Within r²SCAN, a Ga atom (bonded to 4 O; 3.72 Å from the defect) at an O vacancy with one H 2.1 Å away (charge +1; as H on metal; the missing O was bonded to 3 Ga; the metals nearest to the vacant site are Ga at 1.9 Å, Ga at 2.2 Å, Ga at 2.4 Å, Zn at 2.6 Å and Zn at 2.7 Å) in Ga-Zn-O in the amorphous phase (Ga:Zn at. ratio 1:2) (remark: such values missed their lab check; a learned potential made the glass; the sign means little, as η is near 1) is found to have a quadrupole coupling C_Q of ⁷¹Ga of 12.7 MHz and a field-gradient asymmetry η of 0.98.

A Ga atom (bonded to 4 O at 1.80 to 1.87 Å) in In-Ga-O in the amorphous phase (In:Ga at. ratio 1:2) (defect-free, quenched sample 7) was studied in LAK on r²SCAN geometries (remark: such values missed their lab check; a learned potential made the glass; the sign means little, as η is near 1), where its quadrupole coupling C_Q of ⁷¹Ga equals 11.7 MHz.

A Ga atom (bonded to 5 O; to 4 O without the defect; 3.49 Å from the defect) at interstitial H (charge -1; as a hydroxyl; nearest metals Zn at 2.6 Å, Zn at 2.7 Å, In at 3.0 Å, Ga at 3.5 Å and In at 3.8 Å) in low-density amorphous InGaZnO₄ (4.75 g/cm³) was studied in HSE06 on r²SCAN geometries (remark: such values missed their lab check; a learned potential made the glass; the structure isn't a minimum in HSE06; metals trap two of the electrons, and in HSE06 such forms are almost never as stable as charge +1; includes a lasting rearrangement of the glass), where its quadrupole coupling C_Q of ⁷¹Ga equals -20.3 MHz.

A Ga atom (bonded to 5 O; to 4 O without the defect; 3.01 Å from the defect) at an O vacancy (charge +2; the missing O was bonded to 2 In, 1 Ga and 1 Zn; nearest metals Ga at 2.1 Å, Zn at 2.4 Å, In at 2.4 Å, In at 2.7 Å and Ga at 3.0 Å) in a-InGaZnO (In:Ga:Zn = 2:1:2) was studied in r²SCAN (remark: such values missed their lab check; a learned potential made the glass; includes a lasting rearrangement of the glass), where its quadrupole coupling C_Q of ⁷¹Ga equals -13.3 MHz and its field-gradient asymmetry η equals 0.57.

Within LAK on r²SCAN geometries, a Ga atom (bonded to 4 O at 1.81 to 1.87 Å) in a-InGaZnO (In:Ga:Zn = 1:1:2) (defect-free, quenched sample 8) (remark: such values missed their lab check; a learned potential made the glass) is found to have a quadrupole coupling C_Q of ⁷¹Ga of 16.1 MHz.

A Ga atom (bonded to 5 O; 3.06 Å from the defect) at an O vacancy holding two H (charge 0; as two H on metals; the missing O was bonded to 1 In and 2 Ga; nearest metals In at 1.9 Å, Ga at 2.0 Å, Ga at 2.5 Å, Ga at 3.2 Å and Ga at 3.6 Å) in amorphous In-Ga-Zn oxide (In:Ga:Zn = 2:3:1) was studied in HSE06 on r²SCAN geometries (remark: such values missed their lab check; a learned potential made the glass; includes a lasting rearrangement of the glass), where its quadrupole coupling C_Q of ⁷¹Ga equals 11.3 MHz.

Within LAK on r²SCAN geometries, a Ga atom (bonded to 4 O at 1.80 to 1.89 Å) (the higher in coupling of 2 such) in amorphous In-Ga-Zn oxide (In:Ga:Zn = 1:2:1) (defect-free, quenched sample 5) (remark: such values missed their lab check; a learned potential made the glass) is found to have a quadrupole coupling C_Q of ⁷¹Ga of 17.8 MHz.

Within HSE06 on r²SCAN geometries, a Ga atom (bonded to 4 O; to 5 O without the defect; 2.27 Å from the defect) at an O vacancy (charge +2; the missing O was bonded to 3 Ga; nearest metals Ga at 1.8 Å, Ga at 2.0 Å, Ga at 2.3 Å, Ga at 2.5 Å and Ga at 3.2 Å) in In-Ga-O in the amorphous phase (In:Ga at. ratio 1:5) (remark: such values missed their lab check; a learned potential made the glass; includes a lasting rearrangement of the glass) is found to have a quadrupole coupling C_Q of ⁷¹Ga of 12.9 MHz.

A Ga atom (with a share of the trapped electrons; neighbours O at 1.88, 1.95 and 1.97 Å; nearest metal In at 2.64 Å; 4.63 Å from the defect) at interstitial H (charge -1; as a hydroxyl; nearest metals Zn at 2.6 Å, Zn at 2.6 Å, In at 2.6 Å, In at 2.6 Å and Ga at 2.7 Å) in a-InGaZnO (In:Ga:Zn = 5:1:3) was studied in r²SCAN (remark: such values missed their lab check; a learned potential made the glass; metals trap two of the electrons, and in HSE06 such forms are almost never as stable as charge +1; includes a lasting rearrangement of the glass), where its quadrupole coupling C_Q of ⁷¹Ga equals -20.5 MHz and its field-gradient asymmetry η equals 0.31.

Within r²SCAN, a Ga atom (bonded to 4 O; 2.39 Å from the defect) at interstitial H (charge +1; as a hydroxyl; nearest metals Ga at 2.3 Å, Ga at 2.4 Å, Zn at 2.5 Å, Zn at 2.6 Å and Ga at 3.1 Å) in amorphous In-Ga-Zn oxide (In:Ga:Zn = 1:4:1) (remark: such values missed their lab check; a learned potential made the glass) is found to have a quadrupole coupling C_Q of ⁷¹Ga of -7.4 MHz and a field-gradient asymmetry η of 0.70.

A Ga atom (with a share of the trapped electrons; neighbours O at 1.88, 1.89, 2.17 and 2.28 Å; nearest metal Zn at 2.30 Å; 2.79 Å from the defect) at an O vacancy holding one H (charge -1; as H on metal; the missing O was bonded to 3 Ga; nearest metals Ga at 1.5 Å, Ga at 2.0 Å, Zn at 2.7 Å, Ga at 2.8 Å and Zn at 3.4 Å) in Ga-Zn-O in the amorphous phase (Ga:Zn at. ratio 2:1) was studied in LAK on r²SCAN geometries (remark: such values missed their lab check; a learned potential made the glass; metals trap two of the electrons; the sign means little, as η is near 1), where its quadrupole coupling C_Q of ⁷¹Ga equals 35.5 MHz and its field-gradient asymmetry η equals 0.95.

Within LAK on r²SCAN geometries, a Ga atom (bonded to 5 O at 1.88 to 2.18 Å) in Ga-Zn-O in the amorphous phase (Ga:Zn at. ratio 1:1) (defect-free, quenched sample 3) (remark: such values missed their lab check; a learned potential made the glass) is found to have a quadrupole coupling C_Q of ⁷¹Ga of 31.2 MHz.